crystal, space group, system, functional, remark, electron affinity (EA) [eV], measured
Sr₆Al₇O₁₆F(110) slab, #122, "O (out of AlO) termination above a half-occupied layer of Al₂O₄, Al, O, SrO₂, Al (out of AlO) and Sr, from the bulk band edges", r²SCAN, -, 1.94, -
barium strontium telluride BaSr₅Te₆, #12, "(131) facet, BaSr₅Te₆ termination above BaSr₅Te₆, from the bulk band edges", r²SCAN+rVV10, -, 2.61, -
barium calcium ruthenium oxide Ba₃CaRuO₆, #167, "(11-20) facet, 2 Ba termination above 2 O, from the bulk band edges", r²SCAN, "The ionisation energy lies outside the usual range, so it may be wrong", 1.22, -
CuFe2InSe4, I-42m, "(110) surface, ending in Se over 2 Fe, from the bulk band edges", r²SCAN, -, 4.85, -
La3WO7, P21/m, "(12-1) surface, ending in O over O and O, from the bulk band edges", r²SCAN+U, -, 2.49, -
strontium calcium oxide Sr₂CaO₃, #164, "(10-11) facet, a half-occupied layer of Sr termination above O and Ca, from the bulk band edges", HSE06, -, -0.80, -
barium lutetium oxide Ba₃Lu₄O₉, #155, "(0001) facet, Lu termination above 3 O, from the bulk band edges", r²SCAN, -, -1.53, -
PbSb2Te4, R-3m, "(10-14) surface, ending in Te over Sb, from the bulk band edges", r²SCAN+rVV10, -, 4.22, -
barium lanthanum indium telluride Ba₂LaInTe₅, #36, "(010) facet, LaTe termination above Te, from the bulk band edges", HSE06, -, 3.81, -
copper magnesium indium telluride CuMgInTe₃, #8, "(010) facet, CuMgInTe₃ termination above CuMgInTe₃, from the bulk band edges", HSE06, -, 3.89, -
ZnP₂N₄(02-21) slab, #148, "P termination above N, P and ZnN₃, from the bulk band edges", r²SCAN, -, 1.67, -
Ge₅Te₄Se(101) slab, #12, "Ge₅Te₄Se termination above Ge₅Te₄Se, from the bulk band edges", HSE06, -, 3.75, -
diamond-cubic Ge(110) slab, -, "Ge termination above Ge, from the bulk band edges", r²SCAN, -, 4.35, Ge (Fd-3m): electron affinity = 4.13 eV (300 K)
neodymium iron gallium selenide Nd₃FeGaSe₇, #173, "(10-10) facet, a half-occupied layer of Fe termination above Se, Se, Se, Nd, Nd, Se, GaSe, Nd, Se, Se, Se, Se, Nd, GaSe, Se, Nd, Nd, Se, Se, Se, 2 Fe and Se, from the bulk band edges", r²SCAN, 4f levels left out, 4.31, -
PtAsP(100) slab, #198, "AsP termination above Pt, from the bulk band edges", r²SCAN, -, 4.76, -
BaMo2O2(P2O7)2, P21/c, "(001) surface, ending in O (out of MoO2) over half a plane of O, half a plane of O2P2, half a plane of O, MoO (out of MoO2) and OP, from the bulk band edges", r²SCAN+U, -, 5.11, -